Simulation summary

compound  case  functional  remark  quadrupole coupling C_Q of ¹⁷O [MHz]
InGaZnO4 (amorphous)  O atom (bonded to 1 Ga and 3 Zn at 1.87 to 2.15 Å), undefected host, quenched structure no. 2  LAK on r2SCAN geometries  such values missed their lab check; a learned potential made the glass  2.49
amorphous In-Ga-Zn oxide (In:Ga:Zn = 2:1:1)  O atom (bonded to 2 In and 2 Zn at 1.97 to 2.24 Å), defect-free, quenched sample 1  HSE06 on r2SCAN geometries  such values missed their lab check; a learned potential made the glass; the sign means little, as η is near 1  -2.09